Calculated properties

## extra Mo atom in organosilicate glass (SiCOH) whose bridges are one-quarter CH₂, Fermi level at mid-gap
HSE06 on r2SCAN geometries results
remark: not checked against measurements; the glass is a bond-switching model; no lower charge was tried
thermodynamically stable charge state: 1 e

## additional zinc atom in the amorphous MgAl₂O₄ matrix, Fermi level at mid-gap
PBEsol on r2SCAN geometries results
remark: not checked against measurements; a learned potential made the glass
thermodynamically stable charge state: 2 e

## added Ir atom in a-SiN:H (H content 20 at.%), Fermi level at mid-gap
r2SCAN+rVV10 on r2SCAN geometries results
remark: not checked against measurements; the glass is a bond-switching model; no lower charge was tried
thermodynamically stable charge state: -1 e

## Si (Fd3̄m, No. 227), C_Si at the 60° perfect dislocation, Burgers vector 1/2⟨110⟩, line along ⟨110⟩, glide plane (111), core structure: glide set, with a 5/7 ring and its core atoms paired along the line, one defect per 15.4 Å of line
HSE06 on r2SCAN geometries results
remark: not checked against measurements
equilibrium charge state q at the dislocation core for EF = E_VBM + Eg/2: 0.00 e
stable q (bulk site, EF − EV = Eg/2): 0.00 e

## additional molybdenum atom in the amorphous HfAl₂O₅ matrix, Fermi level at mid-gap
HSE06 on r2SCAN geometries results
remark: not checked against measurements; a learned potential made the glass; a higher charge may be more stable
thermodynamically stable charge state: 3 e

## an extra Mo atom in hydrogenated amorphous silicon carbonitride (SiCN:H) with 39% H, Fermi level at mid-gap
r2SCAN+rVV10 on r2SCAN geometries results
remark: not checked against measurements; the glass is a bond-switching model; no lower charge was tried
thermodynamically stable charge state: 0.00 e

## one extra Ba atom in 7% F fluorosilicate glass (SiOF), Fermi level at mid-gap
DD-PBE0 on r2SCAN geometries results
remark: not checked against measurements; the glass is a bond-switching model
thermodynamically stable charge state: 2 e

## one extra In atom in 7% F fluorosilicate glass (SiOF), Fermi level at mid-gap
HSE06 on r2SCAN geometries results
remark: not checked against measurements; the glass is a bond-switching model
thermodynamically stable charge state: 1 e

## extra Li atom in porous OSG (SiCOH) with CH3:Si = 2:3, Fermi level at mid-gap
r2SCAN results
remark: not checked against measurements; the glass is a bond-switching model
thermodynamically stable charge state: 1 e

## SiC (P6₃mc, No. 186), Ti_Si at the Si core of the vacancy-type Frank partial dislocation, 4H polytype, Burgers vector 1/4[0001], line along ⟨11-20⟩, fault plane (0001), lowest core structure found, one defect per 12.3 Å of line
HSE06 on r2SCAN geometries results
remark: not checked against measurements
equilibrium charge state q at the dislocation core for EF = E_VBM + Eg/2: 0.00 e
stable q (bulk site, EF − EV = Eg/2): 0.00 e
core-site defect level (+2/+1) above bulk Ev: 0.65 eV
core-site defect level (+1/0) above bulk Ev: 0.98 eV
0/-1 charge-state transition energy in the bulk crystal, away from the dislocation, referenced to the bulk valence band edge: 3.00 eV

## an extra Zn atom in hydrogenated amorphous silicon carbonitride (SiCN:H) with 39% H, Fermi level at mid-gap
r2SCAN+rVV10 on r2SCAN geometries results
remark: not checked against measurements; the glass is a bond-switching model; no lower charge was tried
thermodynamically stable charge state: 0.00 e

## an extra Na atom in amorphous SiOₓ with x = 1.75, Fermi level at mid-gap
DD-PBE0 on r2SCAN geometries results
remark: not checked against measurements; the glass is a bond-switching model
thermodynamically stable charge state: 1 e

## an extra Cu atom in amorphous Al3O3N, Fermi level at mid-gap
HSE06 on r2SCAN geometries results
remark: not checked against measurements; a learned potential made the glass
thermodynamically stable charge state: 1 e

## one extra Sb atom in 7% F fluorosilicate glass (SiOF), Fermi level at mid-gap
DD-PBE0 on r2SCAN geometries results
remark: not checked against measurements; the glass is a bond-switching model
thermodynamically stable charge state: 1 e

## an extra Cu atom in amorphous Y2O3, Fermi level at mid-gap
PBEsol on r2SCAN geometries results
remark: not checked against measurements; a learned potential made the glass
thermodynamically stable charge state: 1 e

## an extra Al atom in amorphous LaAlO3, Fermi level at mid-gap
DD-PBE0 on r2SCAN geometries results
remark: not checked against measurements; a learned potential made the glass
thermodynamically stable charge state: 3 e

## GaAs (F4̄3m, No. 216), Mn_Ga at the Ga core of the 90° Shockley partial dislocation, Burgers vector 1/6⟨112⟩, line along ⟨110⟩, glide plane (111), core structure: glide set, with the double-period reconstruction, one defect per 16.0 Å of line
HSE06 on r2SCAN geometries results
remark: not checked against measurements
equilibrium charge state q at the dislocation core for EF = E_VBM + Eg/2: 1 e
stable q (bulk site, EF − EV = Eg/2): -1 e
0/-1 charge-state transition energy in the bulk crystal, away from the dislocation, referenced to the bulk valence band edge: 0.09 eV

## an extra Mo atom in amorphous Si2N2O, Fermi level at mid-gap
PBEsol on r2SCAN geometries results
remark: not checked against measurements; a learned potential made the glass; no lower charge was tried; the guest binds to a flaw of the glass in some cells; this method may prefer other sites
thermodynamically stable charge state: 0.00 e

## Y dissolved interstitially in low-k organosilicate glass (SiCOH) with two CH3 groups for every three Si, Fermi level at mid-gap
HSE06 on r2SCAN geometries results
remark: not checked against measurements; the glass is a bond-switching model; a higher charge may be more stable
thermodynamically stable charge state: 1 e

## an extra Ba atom in hydrogenated amorphous silicon nitride (SiN:H) with 20% H, Fermi level at mid-gap
PBEsol on r2SCAN geometries results
remark: not checked against measurements; the glass is a bond-switching model; no lower charge was tried
thermodynamically stable charge state: 0.00 e

## added Cd atom in a-SiN:H (H content 20 at.%), Fermi level at mid-gap
PBEsol on r2SCAN geometries results
remark: not checked against measurements; the glass is a bond-switching model; no lower charge was tried
thermodynamically stable charge state: 0.00 e

## additional copper atom in the amorphous Na₂Si₂O₅ matrix, Fermi level at mid-gap
HSE06 on r2SCAN geometries results
remark: not checked against measurements; a learned potential made the glass
thermodynamically stable charge state: 1 e

## extra zinc atom in a borosilicate glass with four B to 15 Si atoms, Fermi level at mid-gap
PBEsol on r2SCAN geometries results
remark: not checked against measurements; the glass is a bond-switching model; no lower charge was tried
thermodynamically stable charge state: 0.00 e

## Cs interstitial in hydrogenated amorphous silicon carbonitride (a-SiCN:H, 39 at.% H), Fermi level at mid-gap
r2SCAN+rVV10 on r2SCAN geometries results
remark: not checked against measurements; the glass is a bond-switching model
thermodynamically stable charge state: 1 e